{"formula": "the aqueous conversion of [MoCl3(OH)2(H2O)]⁻ (octahedral, triplet) to [MoOCl3(H2O)]⁻ (square pyramidal, singlet)", "case": "balanced by liquid water", "xc": "r2SCAN-D4/SMD//B3LYP-D4 with no outer waters", "remark": "not checked against measurements", "standard Gibbs energy change at 25 °C [kJ/mol]": 42.2}
{"formula": "Al–Br bond cleavage in Al(N(CH3)2)Br* to give Al(N(CH3)2)* and Br* on Al-terminated Al3Ta(110)", "xc": "harmonic transition-state theory on rev-vdW-DF2", "remark": "this method missed its lab check on barriers", "log10 of the forward rate constant in s⁻¹ (200 °C)": 5.7, "log10 of the forward rate constant in s⁻¹ (300 °C)": 7.0, "log10 of the forward rate constant in s⁻¹ (400 °C)": 7.8, "log10 of the backward rate constant in s⁻¹ (300 °C, per site at unit coverages)": 13.0}
{"formula": "Mo(110) with one threefold-site O atom per two top-layer Mo atoms (2×1 periodicity)", "case": "surface Mo atom (bonded to 2 O and 10 Mo, and to N of the adsorbate; 1.0 Å below the adsorbate-free surface's top heavy atom) beside intact adsorbed SiMe2(NMe2)2, adsorption density 0.89 nm⁻²", "xc": "r2SCAN ΔSCF on r2SCAN+rVV10 geometries", "remark": "its lab check passed, but had no case like this", "core-level Mo 3d5/2 binding energy (from the Fermi level, calibrated to one measured line) [eV]": 228.37, "core-level Mo 3d5/2 binding-energy shift (relative to the substrate's own line) [eV]": 0.47, "initial-state part of the Mo 3d5/2 shift (relative to the substrate's own line) [eV]": 0.54, "final-state (screening) part of the Mo 3d5/2 shift (relative to the substrate's own line) [eV]": -0.07}
{"formula": "the gas-phase silylation NbCl5 + SiHCl3 → Nb(SiCl3)Cl4 + HCl", "xc": "PBE0-D3(BJ)//ωB97X-D3(BJ)", "remark": "not checked against measurements", "activation enthalpy at 298 K (from separated reactants, singlet path) [kJ/mol]": 110.7}
{"formula": "indium gallium zinc oxide", "sg": "P2/m", "case": "V_O-N_O associate, Ga and Zn ordered in rows, charge 0, spin 1/2, on the O site with 2 Ga and 2 Zn at a mean 1.99 Å and the O site with 2 Ga and 2 Zn at a mean 2.03 Å, about C1 symmetry, nucleus: Ga with 4 O at 1.90 to 2.07 Å, with the most spin", "xc": "hybrid DFT (HSE06)", "remark": "this charge is never the stable one; the isotropic part lacks core polarization", "principal ⁶⁹Ga hyperfine value (smallest in size) [MHz]": 1479, "principal ⁶⁹Ga hyperfine value (middle in size) [MHz]": 1479, "principal ⁶⁹Ga hyperfine value (largest in size) [MHz]": 1625}
{"formula": "amorphous In-Ga-Zn-O (In:Ga:Zn = 2:2:1)", "case": "Zn atom (bonded to 4 O at 1.99 to 2.05 Å), defect-free quenched configuration #7", "xc": "DFT (r2SCAN)", "remark": "such values missed their lab check; a learned potential made the glass", "quadrupole coupling C_Q of ⁶⁷Zn [MHz]": 13.0, "field-gradient asymmetry η": 0.89}
{"formula": "SiO2(101) surface in the α-cristobalite phase with a silanol number of 4.9 OH/nm² (single silanols)", "case": "etch step (*CH2)SiF2(CH3) + HF(g) + NH3(g) → *CH3 + NH3(g) + SiF3(CH3)(g) (HF breaking the last Si-C back bond, with NH3 as the proton's relay), 1.63 nm² surface cell", "xc": "r2SCAN+rVV10", "zero-point correction to the reaction energy (from the separated reactants to the separated products) [eV]": 0.07}
{"formula": "LaAl2Ge2", "sg": "P-3m1", "case": "r2SCAN-optimized geometry", "xc": "hybrid DFT (HSE06)", "ballistic conductance per area (across the (0001) plane) [×10¹⁵ S/m²]": 0.179, "ballistic conductance per area (across the (10-10) plane) [×10¹⁵ S/m²]": 0.489, "ballistic conductance per area (across the (11-20) plane) [×10¹⁵ S/m²]": 0.491, "ballistic conductance per area (across the (10-11) plane) [×10¹⁵ S/m²]": 0.440}
{"formula": "(10-14)-oriented NiCl2 surface", "case": "reaction Ni(C2H5)2* → Ni vacancy + Ni(C2H5)2(g) at a top Ni atom (originally bonded to 5 Cl), 1.44 nm² surface cell", "xc": "r2SCAN+rVV10", "remark": "not checked against measurements; includes a rearrangement of the surface", "desorption energy of the etch product [eV]": 2.15}
{"formula": "an N vacancy in a stack of monoclinic ZrO2(010) between TiN(001) electrodes", "case": "4.2 Å inside the electrode from interface 1, at a site bonded to 6 Ti, 9.2×10¹³ per cm²", "xc": "hybrid DFT (HSE06)", "remark": "one site in one model; not checked against measurements", "formation energy at the electrode's Fermi level (against N2 molecules) [eV]": 2.28}
{"formula": "free-standing (110)-cut membrane of rutile-structured GeO2 (P42/mnm) comprising 4 cationic layers", "case": "2×1 supercell, 2 × (NH substituted for O) per 36 Å² cell on each surface", "xc": "r2SCAN+rVV10", "remark": "not checked against measurements", "mean bond length of N bound to 3 cations (at the surface) [Å]": 1.86, "mean Bader charge of N bound to 3 cations (at the surface) [e]": -1.54, "mean bond length of NH2 bound to 2 cations (at the surface) [Å]": 1.97, "mean Bader charge of NH2 bound to 2 cations (at the surface) [e]": -0.46, "mean bond length of O bound to 2 cations (at the surface) [Å]": 1.80, "mean Bader charge of O bound to 2 cations (at the surface) [e]": -1.26}
{"formula": "Ru in place of one Rh atom 1.2 Å below the Rh(110) surface", "xc": "r2SCAN+rVV10 on rescaled rev-vdW-DF2 geometries", "remark": "the same calculation in rev-vdW-DF2 missed its lab check on pure metals", "substitution energy (Ru taken from solid Ru, Rh returned to solid Rh) [eV]": 0.02, "segregation energy (from the like site 5.2 Å deep, negative if this site is favored) [eV]": -0.01}
{"formula": "the intermediate in the aqueous oxidation of the Si-H bond of Si(GeH3)3-H (a cluster model of SiGe) by HO2⁻", "case": "3 further explicit waters, etchant at 1 mol/L, multistep oxidation; at this point: adduct", "xc": "ωB97M-V/SMD//B3LYP-D4", "Si-H Wiberg bond order (bond to the leaving group)": 0.90, "intrinsic atomic orbital charge on the central Si [e]": 0.47, "intrinsic atomic orbital charge on the leaving H [e]": -0.15, "Si-O Wiberg bond order (new bond)": 0.38}
{"formula": "gallium(III) nitride", "case": "H_i-B_Ga associate, charge +1, Cs symmetry, local vibrational mode: the 2nd highest of 13", "xc": "DFT (r2SCAN)", "isotope shift of the harmonic wavenumber (D in place of the defect's H) [cm-1]": -8.9, "harmonic H/D wavenumber ratio (D in place of the defect's H)": 1.010, "isotope shift of the harmonic wavenumber (¹⁰B in place of ¹¹B at the defect's B) [cm-1]": 29.3}
{"formula": "NdAlO3 with the perovskite structure", "case": "single-domain Pnma phase at 0 K, lattice fixed at its stress-free parameters, a ≤ b ≤ c in pseudocubic notation", "xc": "DFT (PBEsol)", "remark": "functionals give different space groups", "lowest principal static permittivity": 19.3, "middle principal static permittivity": 20.4, "highest principal static permittivity": 26.7}
{"formula": "wurtzite-structure AlN with 50% of its cation sites occupied by Cr", "case": "zero external stress, random alloy modelled by one Al24Cr24N48 SQS", "xc": "r2SCAN+rVV10", "remark": "not checked against measurements; an electronic state is unsure", "lattice constant a [Å]": 3.263, "lattice constant c [Å]": 4.604}
{"formula": "C", "sg": "Fd-3m", "case": "As on C's site, charge +1, no free-carrier scattering, 1e20 defects/cm³", "xc": "HSE06 (partly with r2SCAN force constants) + T-matrix and Boltzmann transport", "remark": "the same calculation in r2SCAN missed its lab check on dopants that give free carriers; from a small supercell, whose images affect the defect strongly", "mean phonon-defect scattering rate from the force-constant change alone (4 THz) [ns⁻¹]": 0.050, "mean phonon-defect scattering rate from the force-constant change alone (6 THz) [ns⁻¹]": 0.27, "mean phonon-defect scattering rate from the force-constant change alone (8 THz) [ns⁻¹]": 0.94, "mean phonon-defect scattering rate from the force-constant change alone (12 THz) [ns⁻¹]": 6.3, "mean phonon-defect scattering rate from the force-constant change alone (16 THz) [ns⁻¹]": 45, "mean phonon-defect scattering rate from the force-constant change alone (24 THz) [ns⁻¹]": 62}
{"formula": "gas-phase dissociation CrO2HEt⁺ (rearranged) → CrO2H⁺ (rearranged) + C2H5", "xc": "ωB97M-V//ωB97X-D3(BJ)", "remark": "not checked against measurements; unsure, as CCSD(T) disagrees; the double hybrid and the other functionals disagree", "dissociation energy at 0 K [eV]": 2.54}
{"formula": "gaseous Si(OH)3(OEt)", "case": "name: ethoxytrihydroxysilane", "xc": "binary-encounter-Bethe (BEB) theory on Hartree-Fock orbitals with an ωB97M-V threshold", "remark": "not checked against measurements", "electron-impact ionization rate coefficient (Maxwellian electrons, kT = 2 eV) [m³/s]": 1.2e-16, "electron-impact ionization rate coefficient (Maxwellian electrons, kT = 3 eV) [m³/s]": 1.3e-15, "electron-impact ionization rate coefficient (Maxwellian electrons, kT = 5 eV) [m³/s]": 1.1e-14, "electron-impact ionization rate coefficient (Maxwellian electrons, kT = 10 eV) [m³/s]": 7.4e-14}
{"formula": "initially bare α-Al2O3(0001), after adsorbing 15.3 HF per nm²", "case": "1.37 nm² cell", "xc": "rev-vdW-DF2//r2SCAN+rVV10", "remark": "a rebuilt layer, which a real surface needn't reach", "shift of the vacuum level from the unmodified surface (against the potential deep in the slab) [eV]": 1.09}
{"formula": "YCo2Si2", "sg": "I4/mmm", "xc": "LAK", "remark": "not checked against measurements", "ballistic conductance per area (across the (001) plane) [×10¹⁵ S/m²]": 0.590, "ballistic conductance per area (across the (100) plane) [×10¹⁵ S/m²]": 0.397, "ballistic conductance per area (across the (110) plane) [×10¹⁵ S/m²]": 0.381, "ballistic conductance per area (across the (101) plane) [×10¹⁵ S/m²]": 0.432, "ballistic conductance per area (across the (111) plane) [×10¹⁵ S/m²]": 0.407, "ballistic conductance per area (mean over all planes) [×10¹⁵ S/m²]": 0.468}
{"formula": "BaZrO3 with the perovskite structure", "case": "(001)-oriented film under 0% biaxial strain, space group C2/m, pseudocubic setting with a ≤ b", "xc": "DFT (PBEsol)", "remark": "the same calculation in PBEsol on the r2SCAN+rVV10 structure missed its lab check; its symmetry isn't settled", "optical permittivity along a": 4.93, "optical permittivity along b": 4.93, "optical permittivity along c": 4.97}
{"formula": "the aqueous oxidation of the Si-Ge bond of SiH-Ge at a corner of a ten-atom cage cut from silicon and capped with H, as on a (111) face, with Si elsewhere (a cluster model of SiGe) by H2O2", "case": "3 further explicit waters, etchant at 1 mol/L, multistep oxidation", "xc": "PBE0-D3(BJ)/SMD//B3LYP-D4", "remark": "this method missed its lab check; the change with temperature is unreliable; ωB97M-V's barriers for Ge and SiGe are far above those from measured etch rates", "log10 of the Eyring rate per bond in s⁻¹ (80 °C, 1 mol/L of etchant)": -6.9}
{"formula": "Ga2O3 with an amorphous structure", "case": "hydroxyl's O at interstitial H (charge +1)", "xc": "LAK with a full core hole on r2SCAN geometries", "remark": "such values missed their lab check; a learned potential made the glass; some sites include a lasting rearrangement of the glass", "onset of the O K-edge absorption (where the cross-section reaches 0.25 Mb, with 1 eV broadening, calibrated to ZnO's measured peak, mean over 16 sites) [eV]": 534.14, "onset of the O K-edge absorption (where the cross-section reaches 0.25 Mb, with 1 eV broadening, calibrated to ZnO's measured peak, lowest of 16 sites) [eV]": 533.62, "onset of the O K-edge absorption (where the cross-section reaches 0.25 Mb, with 1 eV broadening, calibrated to ZnO's measured peak, highest of 16 sites) [eV]": 534.60, "scatter (1σ) of the onset of the O K-edge absorption (over 16 sites) [eV]": 0.29, "centroid of the O K-edge absorption (over 528 to 548 eV, with 1 eV broadening, calibrated to ZnO's measured peak, mean over 16 sites) [eV]": 539.68, "centroid of the O K-edge absorption (over 528 to 548 eV, with 1 eV broadening, calibrated to ZnO's measured peak, lowest of 16 sites) [eV]": 539.23}
{"formula": "Sn solute at the Ir Σ5(210)[001] STGB (fcc)", "case": "solute coverage of 1.21 nm⁻²", "xc": "RPBE", "remark": "the same calculation in r2SCAN missed its lab check", "segregation energy from its most stable site in bulk Ir (negative if bound) (most stable site) [eV]": -1.03}
{"formula": "wurtzite-structure Al0.67Sc0.33N with 16.7% of its cation sites occupied by B", "case": "(0001) film, -1% biaxial strain, Al24Sc16B8N48 SQS cell, homogeneous polarization switching via the h-BN-like structure", "xc": "r2SCAN+rVV10", "remark": "not checked against measurements", "switching barrier [meV per formula unit]": 262.6, "energy of the reversed state relative to the start, with the dopants left in place [meV per formula unit]": 29.1}
{"formula": "gaseous OsOCl⁻", "case": "anion of: chlorooxoosmium", "xc": "ωB97M-V//ωB97X-D3(BJ)", "remark": "spin-contaminated", "ground-state spin multiplicity": 1}
{"formula": "t-tellurium", "case": "Mo_i defect", "xc": "hybrid DFT (HSE06)", "remark": "an unsure finite-size correction; a lower state may be missing; a charge may not be stable; this method missed its lab check on levels", "zero phonon line (electron capture at charge +1) [eV]": 0.36, "relaxation energy (electron capture at charge +1) [eV]": 0.26, "mean phonon energy (electron capture at charge +1) [meV]": 10, "lower bound on the Huang Rhys factor (electron capture at charge +1)": 26.3, "classical barrier to nonradiative capture (electron capture at charge +1) [eV]": 0.01}
{"formula": "gaseous GaH3(py)", "case": "name: trihydrido(pyridine)gallium", "xc": "ωB97M-V//ωB97X-D3(BJ)", "C 2p share of the extra electron's orbital in the relaxed anion [%]": 72, "N 2p share of the extra electron's orbital in the relaxed anion [%]": 25, "root-mean-square radius of the extra electron's orbital in the relaxed anion [Å]": 2.0}
{"formula": "amorphous In-Ga-Zn-O (In:Ga:Zn = 2:1:1)", "case": "O atom (bonded to 2 In and 1 Zn; 3.16 Å from the defect) at an O vacancy (charge 0; the missing O was bonded to 4 In; nearest metals In at 1.7 Å, In at 1.9 Å, In at 2.4 Å, In at 2.7 Å and In at 3.6 Å)", "xc": "HSE06 on r2SCAN geometries", "remark": "such values missed their lab check; a learned potential made the glass", "quadrupole coupling C_Q of ¹⁷O [MHz]": 5.35}
{"formula": "aluminium nitride", "case": "As_N defect, charge +3, spin 1/2, about C1 symmetry, nucleus: Al with 3 N at 1.83 to 1.84 Å and 1 As at 2.53 Å, 2.53 Å from the atom with the most spin", "xc": "hybrid DFT (HSE06)", "remark": "the isotropic part lacks core polarization", "principal ²⁷Al hyperfine value (smallest in size) [MHz]": 11.0, "principal ²⁷Al hyperfine value (middle in size) [MHz]": -11.8, "principal ²⁷Al hyperfine value (largest in size) [MHz]": -12.4}
{"formula": "reaction [Fe(C3H4N2)(H2O)5]²⁺ ⇌ [Fe(C3H4N2)(OH)(H2O)4]⁺ + H⁺ in aqueous solution", "case": "ligand, in any protonation state: pyrazole", "xc": "ωB97M-V/SMD//B3LYP-D4 with no outer waters and a literature proton hydration energy", "remark": "this method missed its lab check; the method's mean absolute error on like measurements is 4.1 log units", "pKa at 25 °C": 6.2, "standard Gibbs energy of reaction at 25 °C [kJ/mol]": 35.5}